DFT results

Compound  Case  Method  Remark  Result
gaseous XeF2  name: xenon difluoride  ωB97M-V//ωB97X-D3(BJ)  -  cation relaxation energy (E_relaxed − E_neutral geometry) -0.30 eV; change in anion energy upon geometry optimization from the neutral structure -1.94 eV
gaseous FeH(CO)4  name: tetracarbonylhydridoiron  ωB97M-V//ωB97X-D3(BJ)  -  cation relaxation energy (E_relaxed − E_neutral geometry) -0.40 eV; change in anion energy upon geometry optimization from the neutral structure -0.67 eV
gaseous RuCl3(NH2)  name: amidotrichlororuthenium  ωB97M-V//ωB97X-D3(BJ)  -  cation relaxation energy (E_relaxed − E_neutral geometry) -0.15 eV
gaseous BMe(OiPr)  name: isopropoxo(methyl)boron  ωB97M-V//ωB97X-D3(BJ)  -  cation relaxation energy (E_relaxed − E_neutral geometry) -1.76 eV
gaseous SiMe2(NCO)  name: (isocyanato)dimethylsilicon  ωB97M-V//ωB97X-D3(BJ)  -  cation relaxation energy (E_relaxed − E_neutral geometry) -1.18 eV; change in anion energy upon geometry optimization from the neutral structure -0.70 eV
gaseous InMe(nPr)  name: methyl(propyl)indium  ωB97M-V//ωB97X-D3(BJ)  -  cation relaxation energy (E_relaxed − E_neutral geometry) -1.05 eV; change in anion energy upon geometry optimization from the neutral structure -0.39 eV
gaseous GeH(OMe)  name: hydrido(methoxo)germanium  ωB97M-V//ωB97X-D3(BJ)  -  cation relaxation energy (E_relaxed − E_neutral geometry) -0.55 eV; change in anion energy upon geometry optimization from the neutral structure -0.16 eV
gaseous WO(NH2)  name: amidooxotungsten  ωB97M-V//ωB97X-D3(BJ)  a ground state's spin is unsure  cation relaxation energy (E_relaxed − E_neutral geometry) -0.64 eV; change in anion energy upon geometry optimization from the neutral structure -0.04 eV
gaseous SrCl2  name: strontium dichloride  ωB97M-V//ωB97X-D3(BJ)  -  cation relaxation energy (E_relaxed − E_neutral geometry) -1.20 eV; change in anion energy upon geometry optimization from the neutral structure -0.14 eV
gaseous GeCl3(OtBu)  name: (tert-butoxy)trichlorogermane  ωB97M-V//ωB97X-D3(BJ)  the ion is at best metastable  cation relaxation energy (E_relaxed − E_neutral geometry) -0.78 eV
gaseous SO2F2  name: sulfuryl fluoride  ωB97M-V//ωB97X-D3(BJ)  -  cation relaxation energy (E_relaxed − E_neutral geometry) -0.52 eV
gaseous SiF3(OH)  name: trifluoro(hydroxy)silane  ωB97M-V//ωB97X-D3(BJ)  -  cation relaxation energy (E_relaxed − E_neutral geometry) -0.95 eV
gaseous AlH(OSiMe3)  name: hydrido(trimethylsiloxo)aluminium  ωB97M-V//ωB97X-D3(BJ)  -  energy change of the cation on relaxation from the neutral geometry (with rearrangement) -1.21 eV; change in anion energy upon geometry optimization from the neutral structure -0.43 eV
gaseous Co(NH2)2  name: diamidocobalt  ωB97M-V//ωB97X-D3(BJ)  spin-contaminated  cation relaxation energy (E_relaxed − E_neutral geometry) -0.26 eV
gaseous Pt(OH)  name: hydroxoplatinum  ωB97M-V//ωB97X-D3(BJ)  -  cation relaxation energy (E_relaxed − E_neutral geometry) -0.06 eV; change in anion energy upon geometry optimization from the neutral structure -0.03 eV
gaseous AlH2(NEtMe)  name: (ethylmethylamido)dihydridoaluminium  ωB97M-V//ωB97X-D3(BJ)  -  cation relaxation energy (E_relaxed − E_neutral geometry) -0.40 eV
gaseous SnMe2F2  name: difluorodimethyltin  ωB97M-V//ωB97X-D3(BJ)  -  cation relaxation energy (E_relaxed − E_neutral geometry) -0.76 eV
gaseous WOF4(NHMe2)  name: (dimethylamine)tetrafluorooxotungsten  ωB97M-V//ωB97X-D3(BJ)  -  change in cation energy upon optimization from the neutral structure to loosely bound fragments -1.88 eV; change in anion energy upon geometry optimization from the neutral structure -0.56 eV
gaseous BOCl2  name: dichlorooxoboron  ωB97M-V//ωB97X-D3(BJ)  spin-contaminated; not a one-electron transition, so may not be a spectrum's first strong band  energy change of the cation on relaxation from the neutral geometry (with rearrangement) -1.75 eV
gaseous Si(SiH3)Cl  name: chloro(silyl)silicon  ωB97M-V//ωB97X-D3(BJ)  -  cation relaxation energy (E_relaxed − E_neutral geometry) -0.41 eV; change in anion energy upon geometry optimization from the neutral structure -0.21 eV
gaseous SiMe2(NHSiMe3)  name: dimethyl(trimethylsilylamido)silicon  ωB97M-V//ωB97X-D3(BJ)  -  cation relaxation energy (E_relaxed − E_neutral geometry) -1.23 eV; change in anion energy upon geometry optimization from the neutral structure -0.78 eV
gaseous Ga(acac)3  name: tris(acetylacetonato)gallium  ωB97M-V//ωB97X-D3(BJ)  -  cation relaxation energy (E_relaxed − E_neutral geometry) -0.62 eV
gaseous V(vinyl)Cl3  name: trichloro(vinyl)vanadium  ωB97M-V//ωB97X-D3(BJ)  -  energy change of the cation on relaxation from the neutral geometry (with rearrangement) -0.79 eV; change in anion energy upon geometry optimization from the neutral structure -0.49 eV
gaseous RhI3  name: rhodium triiodide  ωB97M-V//ωB97X-D3(BJ)  a ground state's spin is unsure  energy change of the cation on relaxation from the neutral geometry (with rearrangement) -0.23 eV; change in anion energy upon geometry optimization from the neutral structure -0.99 eV